Computed values

Q: What does r2SCAN+rVV10 give for HfCp(NMe2)3 adsorbed on hydroxylated bixbyite In2O3(111), with 3.4 bridging OH per nm² (coverage 0.56 per nm², intact) (remark: a bond of the surface opens)?
A: The shortest N-In bond length between adsorbate and surface is 2.50 Å, the shortest Hf-H bond length between adsorbate and surface is 2.35 Å, the shortest Hf-O bond length between adsorbate and surface is 2.08 Å, the closest H···N hydrogen-bonding contact, surface O-H as donor is 1.75 Å, the largest Δr(Hf–N) upon adsorption is 0.178 Å and the largest Δr(Hf–C) upon adsorption is 0.117 Å.

Task: estimate the r2SCAN+rVV10 result for SiMe2(NMe2)2 adsorbed on bare InP(110) (coverage 0.68 per nm², intact).
Answer: shortest N-In bond length between adsorbate and surface 2.38 Å, largest Δr(Si–N) upon adsorption 0.103 Å, largest Δr(C–N) upon adsorption 0.036 Å and largest Δr(Si–C) upon adsorption -0.015 Å